Simulation summary

crystal, space group, system, functional, remark, result
gas-phase reaction Al(CH3)3 + Si(OH)(NH2)3 → Al(OSi(NH2)3)(CH3)2 + CH4, -, second reactant: a molecular model of a silanol on nitride; surface modeled: silicon nitride, ωB97M-V//ωB97X-D3(BJ), "not checked against measurements; the new group bends back onto the metal, which a surface may not allow", enthalpy of reaction at 298 K -207.7 kJ mol⁻¹; free enthalpy of reaction ΔrG at 100 °C and 1 bar -187.4 kJ mol⁻¹; free enthalpy of reaction ΔrG at 200 °C and 1 bar -181.9 kJ mol⁻¹; free enthalpy of reaction ΔrG at 300 °C and 1 bar -176.1 kJ mol⁻¹; free enthalpy of reaction ΔrG at 400 °C and 1 bar -170.3 kJ mol⁻¹
α-cristobalite SiO2(101) with 4.9 single silanols per nm², -, "band of the O-H stretch of hydrogen-bonded OH bonded to Si (the highest in wavenumber of 3 such; one mode per cell) at the reacting site after the step O-H* + Si(nPr)(OMe)3 → O-Si(nPr)(OMe)2* + MeOH, 1.6 nm² cell", GGA-PBEsol, not checked against measurements; the product may have lower forms, out-of-plane IR intensity per cell 9.2 km/mol
monoclinic HfO2, P21/c, "interstitial Mo, charge -3, spin 1/2, about C1 symmetry, nucleus: Mo with 4 O at 2.10 to 2.23 Å and 6 Hf at 2.55 to 2.75 Å, part of the defect and with the most spin", r²SCAN on HSE06 geometries, "transition-metal guests' couplings missed their lab check; this charge is never the stable one; the orbital term is left out, and may be large", isotropic ⁹⁵Mo hyperfine coupling a -170 MHz; axial ⁹⁵Mo hyperfine coupling b (A∥ = a + 2b) -17.2 MHz
4H-SiC, P63mc, "B on C's site next to F on C's site, 4H polytype, charge +1, spin 1/2, on the quasi-cubic site of C and the quasi-cubic site of C, about C1 symmetry, nucleus: Si with 3 C at 1.84 to 1.86 Å, with the most spin", r²SCAN on HSE06 geometries, this charge is never the stable one, atomic spin population (Voronoi partitioning) 0.331 electrons